1. BN (space group F-43m), P on N's site: HSE06 closest phosphorus–boron distance, charge state +1 1.77 Å, off-center displacement of P (charge state +1) 0.03 Å, closest phosphorus–boron distance, charge state 0 1.77 Å, off-center displacement of P (charge state 0) 0.00 Å
2. gaseous Cd(Me)2, from the crystal with space group P21/c, 4 formula units per primitive cell: rev-vdW-DF2 net dipole moment 0.00 D, average Cd–C bond length 2.131 Å
3. β-SiC, Li interstitial (Li<sub>i</sub>), charge +1, no free-carrier scattering, 1e20 defects/cm³: PBEsol (partly with r2SCAN force constants) + T-matrix and Boltzmann transport (remark: the same calculation in r2SCAN missed its lab check on dopants that give free carriers; the defect's scattering is probably a little low; may not be converged in the phonon mesh) LTC at room temperature with the defect modelled as massless and altering only the interatomic force constants 374 W/m·K
4. gas-phase protolysis WH2Cp2 + HI → WHCp2I + H2: r2SCAN-D4//ωB97X-D3(BJ) (remark: the same calculation in ωB97M-V missed its lab check on activation energies) enthalpy barrier at 298 K with respect to the free reactants on the singlet potential energy surface 77.6 kJ/mol
5. gas-phase ligand exchange between SiH(CH<sub>3</sub>)<sub>3</sub> and AlH<sub>3</sub> to form SiH<sub>2</sub>(CH<sub>3</sub>)<sub>2</sub> and AlH<sub>2</sub>(CH<sub>3</sub>): PW6B95-D3(BJ)//ωB97X-D3(BJ) (remark: not checked against measurements) enthalpy barrier at 298 K with respect to the free reactants on the singlet potential energy surface 68.6 kJ/mol
6. sapphire (Al<sub>2</sub>O<sub>3</sub>), defect pair of a N substitutional on O and a N substitutional on O (N<sub>O</sub>–N<sub>O</sub>), charge -1, spin 1/2, about C1 symmetry, nucleus: Al with 5 O at 1.87 to 2.01 Å and 1 N at 1.98 Å, 1.98 Å from the atom with the most spin: PBEsol on HSE06 geometries (remark: the sign means little, as η is near 1) ²⁷Al C<sub>Q</sub> -3.90 MHz
7. tetragonal NbP (space group I4<sub>1</sub>md), free-standing [110] nanowire (d = 0.42 nm), 4 atoms per repeat, as Nb2P2, 300 K, current along the wire: r2SCAN (remark: not checked against measurements; the relaxation wasn't fully converged; magnetic here, unlike the bulk, perhaps spuriously) ballistic electrical conductance for a chemical potential shift of -0.2 eV 1.49 G₀, ballistic electrical conductance for a chemical potential shift of -0.1 eV 1.50 G₀, ballistic electrical conductance for a chemical potential shift of +0.1 eV 1.53 G₀, ballistic electrical conductance for a chemical potential shift of +0.2 eV 1.99 G₀
8. cubic AlSb (space group F-43m), Fe substitutional on Al (Fe<sub>Al</sub>): HSE06 (remark: this method missed its lab check on levels) E<sub>ZPL</sub> (electron capture, initial charge 0) 1.44 eV, Franck–Condon relaxation energy on electron trapping by the 0 charge state 0.09 eV, emission peak energy for radiative electron capture in charge state 0 1.35 eV, luminescence band width at room temperature for capture of an electron by the defect with charge 0 0.16 eV
9. amorphous HfO2 with 6.7 OH per nm², reaction MoCl5 → MoCl4* + Cl* at a full inhibitor layer of (dimethylamino)trimethylsilane (bound by SiMe3(NMe2) + H* → SiC3H9* + C2H7N; 2.5 per nm²), less one molecule per cell,, 1.19 nm² cell: optB88-vdW//r2SCAN+rVV10 (remark: not checked against measurements; one patch of a glass that a learned potential made) TS energy relative to separated reactants -0.50 eV, E<sub>a</sub> from the adsorbed state 1.59 eV, ΔE<sub>TS</sub> = E<sub>TS</sub>(with inhibitor) − E<sub>TS</sub>(without inhibitor), best site on each surface 1.86 eV, reaction energy before product desorption, relative to the separated reactants -1.13 eV
10. the gas-phase dissociative electron attachment e⁻ + InO → In + O⁻: CCSD(T)//ωB97X-D3(BJ) (remark: not checked against measurements) thermochemical reaction threshold ΔE(0 K) 1.90 eV
11. CH<sub>3</sub>CH(CH<sub>3</sub>)NCHCHO + O → CH<sub>3</sub>CH(CH<sub>3</sub>)NCHCO + OH reaction with all species adsorbed on Ni(111): rev-vdW-DF2 d(C–H) at the transition state for the bond being cleaved 1.46 Å, H-O bond length in the transition state (forming bond) 1.31 Å, magnitude of the imaginary frequency at the transition state in the rigid-slab approximation 1602 cm⁻¹, transition-state net Bader charge of the adsorbate -1.48 e, ZPE correction to E<sub>a</sub>,fwd -0.17 eV
12. α-PbO<sub>2</sub>-type (TiO<sub>2</sub>)_8 cell with Zn occupying 1 and Sb occupying 2 of the Ti positions, lowest arrangement found, stress-free, space group C2: HSE06 on r2SCAN+rVV10 geometries (remark: not checked against measurements; the α-PbO2-type cell's phonons weren't tested) calculated bandgap 3.97 eV
13. amorphous InGaZnO4, Zn atom (bonded to 5 O; to 6 O without the defect; 2.32 Å from the defect) at an O vacancy holding one H (charge +1; as H on metal; the missing O was bonded to 2 In, 1 Ga and 1 Zn; nearest metals Ga at 2.0 Å, In at 2.3 Å, Zn at 2.3 Å, In at 2.4 Å and Zn at 3.3 Å): r2SCAN (remark: such values missed their lab check; a learned potential made the glass) zinc-67 quadrupolar coupling C_Q 15.8 MHz, η (EFG) 0.26
14. bare Co(0001), surface Co atom (bonded to 9 Co, and to C of the adsorbate; level with the adsorbate-free surface's top heavy atom) beside reacted PhSH (split into C6H5S (on Co) and H (on Co)), coverage 1.19 per nm²: r2SCAN ΔSCF on r2SCAN+rVV10 geometries (remark: its lab check passed, but had no case like this; other products may be lower; about the mean of a spin-split line) XPS chemical shift of Co 2p3/2 from the substrate component -0.09 eV, Co 2p3/2 BE shift from the substrate line (initial-state part only) 0.04 eV, final-state contribution to the Co 2p3/2 core-level shift relative to the substrate peak -0.13 eV
15. MoO<sub>2</sub>(NH<sub>3</sub>)Br<sub>2</sub>* decomposition to MoO<sub>2</sub>(NH<sub>2</sub>)Br<sub>2</sub>* + H* over Mo/N-terminated β-Mo<sub>2</sub>N(001): rev-vdW-DF2 (remark: this method puts whole depositions too far uphill) energy of reaction with all species adsorbed separately 0.25 eV
16. zinc-blende InAs (space group F-43m), interstitial Na, with the pure elements as reservoirs: HSE06 (remark: a lower state may be missing; not checked against measurements) formation energy for E<sub>F</sub> in the middle of the band gap -0.39 eV, energetically most favorable charge state, Fermi level halfway between VBM and CBM 1 e, formation energy in the +1 charge state with the Fermi level at the valence band maximum -0.60 eV
17. surface reaction H<sub>2</sub>(ad) → 2 H(ad) on Rh(111) with coadsorbed cyclopentadienyl at 2.5 nm⁻², 1.57 nm² cell: r2SCAN+rVV10//rev-vdW-DF2 (remark: the same calculation in rev-vdW-DF2 missed its lab check on clean surfaces' barriers; an adsorbed state may be short-lived; the slab's lower magnetic state isn't used; the top lies below the separated reactants or products) forward activation barrier from the adsorbed reactant -0.01 eV
18. a 6-atom Co cluster on Cu(100), lowest flat-lying form: r2SCAN+rVV10 minimum intra-cluster Co-Co bond length 2.34 Å, d<sub>min</sub>(Cu_surf) 2.40 Å, net Bader charge of the cluster 0.49 e, total Hirshfeld spin moment of the cluster 12.3 μ_B, energy to detach the cluster from the support with its shape held frozen (positive if bound) 12.61 eV
19. diffusion of the Al self-interstitial in bulk IrAl: r2SCAN (remark: this method missed its lab check) E<sub>mig</sub> 0.58 eV
20. indium zinc oxide (amorphous, 2 In per 1 Zn), O atom (bonded to 2 In and 1 Zn at 1.90 to 2.15 Å), defect-free, quenched sample 2: r2SCAN (remark: such values missed their lab check; a learned potential made the glass) oxygen-17 quadrupolar coupling C_Q 4.81 MHz, η (EFG) 0.69
21. gaseous SeH(vinyl), name: hydrido(vinyl)selenium: ωB97X-D3(BJ) zero point energy (ZPE) 1.372 eV, min. harmonic vib. freq. 216 cm⁻¹, highest normal-mode frequency (harmonic) 3253 cm⁻¹
22. aqueous conversion of [Ga(C3H3O4)(H2O)5]²⁺ (octahedral, singlet, ligand bound by 1 carboxyl O, protonated at carboxyl O) to [Ga(C3H3O4)(H2O)4]²⁺ (octahedral, singlet, ligand bound by 2 carboxyl O, protonated at carboxyl O), balanced by liquid water; ligand, in any protonation state: malonate: PBE0-D3(BJ)/SMD//B3LYP-D4 with no outer waters (remark: not checked against measurements) standard Gibbs energy change (ΔG°, 25 °C) 6.7 kJ/mol
23. α-AlF<sub>3</sub>(01-12) carrying one AlF<sub>3</sub> adspecies, ligand transfer F* + HBr → Br* + HF, which hands Br to the added Al atom (originally bonded to 5 F), 1.92 nm² cell: HSE06-D3(BJ)//r2SCAN+rVV10 (remark: r2SCAN+rVV10 missed its lab check on barriers; the barrier may be largely the molecule's release from another site) intrinsic activation energy (relative to the adsorbed reactant) 1.54 eV, TS energy relative to separated reactants 0.61 eV, reverse barrier from the adsorbed products 0.59 eV
24. Ru on Hf's site in a stack of amorphous HfO2 between Ru(0001) electrodes, 2.1 Å from the electrode's outer plane at interface 1, at a site bonded to 5 O + 3 Ru, 10.5×10¹³ per cm²: LAK (remark: one site in one model; includes another atom's leaving its site; includes a wider rearrangement of the stack; its own relaxation would lower it; far spins add noise; not checked against measurements) formation energy at the electrode's Fermi level (against hcp Ru and hcp Hf) 5.91 eV